r2SCAN run on CuAu-I ordered InGaAs2, +1% uniaxial deformation along [001] finished: E(ε) − E(0) = 0.530 meV/atom, uniaxial stress (tension positive) = 0.708 GPa
PBEsol on HSE06 bands + SOC run on B3N2P (I-4m2), -1.6% uniaxial strain along [110] (remark: doubtful) finished: μ_h along the stress axis at 300 K = 189.6 cm² V⁻¹ s⁻¹
PBEsol run on tetragonal Al2SbAs (P4/mmm), +1.2% uniaxial deformation along [110] finished: atomic volume = 20.9 Å3/atom
r²SCAN+SOC run on cubic HfAuCu4 (F-43m), +2% (001) biaxial strain finished: DOS near E_F (about ±0.2 eV) = 0.503 states/eV per atom, E(ε) − E(0) = 8.992 meV/atom, average in-plane normal stress (+ tensile, − compressive) = 5.106 GPa